4H-silicon carbide (P63mc, No. 186), point defect Ni_Si, 4H polytype, charge +1, spin 1/2, on the hexagonal site of Si, about Cs symmetry, nucleus: C with 3 Si at 1.89 to 1.91 Å and 1 Ni at 1.92 Å, 1.92 Å from the atom with the most spin, mean of 2 alike by hybrid DFT (HSE06) => ¹³C hyperfine A-tensor eigenvalue closest to zero 2.80 MHz, principal ¹³C hyperfine coupling constant of intermediate magnitude -9.35 MHz, ¹³C hyperfine principal value Azz (largest in magnitude) 17.0 MHz, core-polarization correction to the ¹³C Fermi-contact hyperfine coupling 2.66 MHz